formula; method; remark; result
Ba2ZrS4(001)/FeSe2(010) stack; r2SCAN+rVV10; -; "work of separation (WoS) 0.534 J m-2; shortest nearest-neighbour distance across the interface 2.66 Å; potential step due to the interface dipole -1.31 eV"
Fm-3m MgO(100) on I4/mmm SnF4(001); r2SCAN+rVV10; -; "work of separation (WoS) 0.388 J m-2; shortest nearest-neighbour distance across the interface 2.20 Å; potential step due to the interface dipole -1.75 eV"
Cu(100)/ZnGeN2(010) stack; r2SCAN+rVV10; this method failed a lab check: work of separation; work of separation (WoS) 1.98 J m-2
Ca(110)/Ge(110) stack, coincidence cell 3; r2SCAN+rVV10; this method failed a lab check: work of separation; work of separation (WoS) 2.61 J m-2
Rh2P(111)/PdSi(111) stack; r2SCAN+rVV10; -; "work of separation (WoS) 2.92 J m-2; shortest nearest-neighbour distance across the interface 2.24 Å; contact potential difference (CPD) -0.179 eV"
ScAl3N4(010) [wurtzite (11-20)]/SiGe(110) stack; r2SCAN+rVV10; -; "work of separation (WoS) 2.16 J m-2; shortest nearest-neighbour distance across the interface 1.75 Å; potential step due to the interface dipole -1.98 eV"
IrO2(100)/InS(010) stack; r2SCAN+rVV10; this method failed a lab check: work of separation; work of separation (WoS) 2.40 J m-2
Gd3NbO7(111)/CsS(011) stack; r2SCAN+rVV10; -; "work of separation (WoS) 0.879 J m-2; shortest nearest-neighbour distance across the interface 2.80 Å; potential step due to the interface dipole 0.748 eV"